Q: What does r2SCAN+rVV10 give for a top Ni atom (originally bonded to 5 Cl) carrying 2 OiPr (the surface has 2 Cl fewer) on (101̄4) surface of NiCl₂ (1.44 nm² cell)?
A: The Bader charge of the Ni atom is 1.19 e, the total Bader charge of the ligands is -1.16 e, the outward displacement of the Ni atom is 0.04 Å, the length of the Ni atom's shortest bond to the surface is 2.32 Å and the number of the Ni atom's remaining bonds to the surface is 3.